DFT results

Li2V4O9 (P4/n, #85) was studied in r2SCAN+U+rVV10, where its volume equals 15.3 Å³/atom.

Within r2SCAN+rVV10, Ca2As (I4/mmm, #139) is found to have a volume of 26.9 Å³/atom.

Within r2SCAN+U, TlSr2MnO5 (Ima2, #46) is found to have a volume of 13.9 Å³/atom.

dysprosium metaborate (P21/c, #14) was studied in r2SCAN+rVV10 (remark: 4f levels left out), where its calculated band gap equals 5.48 eV.

Within GGA-PBE, YAu2 (Fd-3m, #227) is found to have a volume of 21.4 Å³/atom.

Within r²SCAN, KCu2VS4 (Ama2) is found to have a crystal density of 3.24 g cm⁻³, an energy relative to the most stable decomposition products of -9 meV atom⁻¹ and an energy of cohesion of 4.11 eV atom⁻¹.

Fe3AlC (R-3m, #166) (double counting: fixed, kelvin: 600) was studied in PBEsol+DMFT at 600 K with a fixed double counting, where its relative DMFT spectral weight of the magnetic ions at the poorer gap edge (taken as 0 for no gap or a gap set by a wide band) equals 0.0 %.

Sr2As2O3Se2 (Fdd2, #43) was studied in r²SCAN, where its magnetization M equals 0.00 Bohr magnetons per atom.